ordered Sn0.5Ge0.5Se2 [P2/m]; PET-OMat-S (machine-learned potential) (remark: doubtful: it includes the strain energy of another functional's geometry); ΔHf -0.20 eV/atom